DFT results

| Crystal | System | Theory | Remark | Bond dissociation energy at 0 K [eV] |
|---|---|---|---|---|
| the gas-phase dissociation SiMe3(dmp) → SiMe3 + dmp | dmp: 3-dimethylaminopropyl | B2GP-PLYP-D3(BJ)//ωB97X-D3(BJ) | not checked against measurements | 3.75 |
| HfOCl → HfCl + O (gas phase) | - | r2SCAN-D4//ωB97X-D3(BJ) | not checked against measurements | 7.89 |
| InI₂ → InI + I (gas phase) | - | B2GP-PLYP-D3(BJ)//ωB97X-D3(BJ) | not checked against measurements | 0.99 |
| bond scission in a free Ca(O₂CH) molecule yielding Ca and O₂CH | - | B2GP-PLYP-D3(BJ)//ωB97X-D3(BJ) | not checked against measurements | 4.80 |
| BH₂(CF₃)(g) dissociating to BH₂(g) and CF₃(g) | - | r2SCAN-D4//ωB97X-D3(BJ) | not checked against measurements | 4.08 |
| gas-phase dissociation EtNH2 → NH2CH2CH2 + H | parent molecule: ethylamine | PBE0-D3(BJ)//ωB97X-D3(BJ) | not checked against measurements | 4.15 |
| YOCl → YCl + O (gas phase) | - | B2GP-PLYP-D3(BJ)//ωB97X-D3(BJ) | not checked against measurements | 6.58 |
| gas-phase dissociation SiMe3F → SiMe3 + F | - | ωB97M-V//ωB97X-D3(BJ) | not checked against measurements | 6.93 |
| gas-phase dissociation Zn(OH)(Me-amd) → Zn(OH) + Me-amd | Me-amd: N,N'-dimethylacetamidinato | ωB97M-V//ωB97X-D3(BJ) | not checked against measurements | 3.64 |
| Rh(OH)₂(g) dissociating to Rh(OH)(g) and OH(g) | - | r2SCAN-D4//ωB97X-D3(BJ) | not checked against measurements | 3.43 |
| gas-phase dissociation AlBr3(SMe2) → AlBr2(SMe2) + Br | - | ωB97M-V//ωB97X-D3(BJ) | not checked against measurements | 4.51 |
| the gas-phase dissociation S2F2 → SF + SF | parent molecule: disulfur difluoride | CCSD(T)//ωB97X-D3(BJ) | not checked against measurements | 3.25 |